{"compound": "C2H6 on the Si-terminated (111) surface of NiSi2", "method": "r²SCAN+rVV10//rev-vdW-DF2", "remark": "the same calculation in rev-vdW-DF2 missed its lab check", "binding energy to the surface (negative if bound) [eV]": -0.21, "formation energy referenced to gas-phase CH4 and H2 [eV]": 0.59}
{"compound": "Fe_Ti–V_O defect dipole at a (100) 180° ferroelectric domain wall in tetragonal PbTiO3", "system": "a and b fixed to the SrTiO3 lattice, charge state +1, defect pair at (0.5, 0.5, 0.5) and (0.5, 0, 0.5) in the nonpolar parent cell, wall area 65 Å² per pair, wall kept planar during motion", "method": "PBEsol on r²SCAN+rVV10 geometries", "remark": "not checked against measurements; uncorrected for its images' field, which can attract the wall", "energy barrier for the DW to step through the point defect, easy direction of motion [eV]": 0.231, "domain-wall step barrier through the defect, harder direction [eV]": 0.232, "highest overall energy barrier for domain-wall motion past the defect in the easier direction [eV]": 0.576, "maximum cumulative energy rise as the domain wall passes the defect, harder direction [eV]": 0.576}
{"compound": "N on O's site in amorphous Ga-Zn oxide (Ga:Zn = 5:1)", "system": "at an O site originally bonded to Ga at 1.83 Å, Ga at 1.84 Å, Ga at 1.92 Å", "method": "DD-PBE0", "remark": "a learned potential made the glass; not checked against measurements, and a related check on crystals missed; a single hole may be bound too weakly; one site in one model", "effective electron correlation energy (U) [eV]": 0.06}
{"compound": "elementary step *AlF → *Al + *F on Rh(111)", "method": "rev-vdW-DF2", "aluminum-fluorine distance in the activated complex (bond being broken) [angstrom]": 3.69, "magnitude of the TS imaginary frequency with the slab atoms held fixed [cm-1]": 74, "transition-state net Bader charge of the adsorbate [e]": 0.61, "ZPE correction to Ea,fwd [eV]": -0.03}
{"compound": "reduced-density amorphous InGaZnO4 (ρ = 4.75 g cm⁻³)", "system": "In atom (neighbours O at 2.10, 2.14, 2.19 and 2.37 Å; nearest metal In at 3.06 Å; 2.04 Å from the defect) with the most spin in its sphere at an O vacancy (charge +1; the missing O was bonded to 3 In; nearest metals In at 2.0 Å, In at 2.3 Å, In at 2.4 Å, Ga at 3.3 Å and Ga at 3.7 Å)", "method": "LAK on r²SCAN geometries", "remark": "a learned potential made the glass; this form is never the stable one in HSE06", "s-like net spin within the atom's PAW radius [electrons]": 0.129, "p spin population ρp inside the atom's PAW sphere [electrons]": 0.065, "net spin of d character in the atom's projector augmented-wave sphere [electrons]": 0.002}
{"compound": "gaseous WHF5", "system": "name: pentafluorohydridotungsten", "method": "ωB97M-V without VV10//ωB97X-D3(BJ)", "remark": "not checked against measurements", "isotropic static electronic polarizability [Å^3]": 6.85}
{"compound": "zirconium", "space_group": "P6_3/mmc", "system": "copper diffusion via vacancies, occupying the Zr lattice site, associated with a missing Zr atom", "method": "DFT (r2SCAN)", "remark": "not checked against measurements", "migration barrier within the (001) plane [eV]": 0.86, "upper bound on the barrier to 3D long-range migration, Em [eV]": 0.96, "highest saddle-point energy for solute jumps, relative to the most stable solute–vacancy pair [eV]": 0.86, "impurity–vacancy binding energy (positive if attractive) [eV]": 0.08}
{"compound": "amorphous InGaO_x (In/Ga = 1/5)", "system": "O atom (bonded to 2 In and 1 Ga; 3.50 Å from the defect) at an O vacancy (charge 0; the missing O was bonded to 1 In and 3 Ga; nearest metals Ga at 1.3 Å, In at 2.2 Å, Ga at 2.4 Å, Ga at 3.0 Å and In at 3.5 Å)", "method": "DFT (r2SCAN)", "remark": "such values missed their lab check; a learned potential made the glass", "¹⁷O quadrupolar coupling constant C_Q [MHz]": 4.51, "asymmetry parameter η of the electric field gradient tensor": 0.52}